compound; case; theory; remark; result
α-cristobalite SiO2(101) with 4.9 single silanols per nm²; "surface O atom (bonded to Si, and to Cu of the adsorbate; 0.3 Å below the adsorbate-free surface's top heavy atom) beside the adsorbed product of the step O-Cu(hfac)* + N2H4 → O-Cu(NHNH2)* + Hhfac (earlier: Cu(hfac)2 binds at O-H and loses hfac as Hhfac), coverage 0.61 per nm²"; HSE06 ΔSCF on r2SCAN+rVV10 geometries; "its lab check passed, but had no case like this; the product may have lower forms"; "binding energy Eb of the oxygen 1s level with respect to the vacuum level of the surface without adsorbates (calibrated to one measured line) 536.38 eV; O 1s binding energy shift relative to the substrate peak -1.57 eV"
O-terminated TiN(111) (1 ML of O on the sites of the next N layer, with H on one third of the O atoms); "surface O atom (bonded to 3 Ti, and to Hf of the adsorbate; 0.2 Å above the adsorbate-free surface's top heavy atom) beside reacted Hf(NEtMe)4 (turned into C12H35HfN4 (with H3 from the slab, on O)), θ = 0.62 nm⁻²"; PBEsol ΔSCF on r2SCAN+rVV10 geometries; "its lab check passed, but had no case like this; an idealized termination; other products may be lower; the hole is probably overscreened in this small cell"; O 1s binding energy (referenced to the Fermi level, calibrated to one measured line) 531.38 eV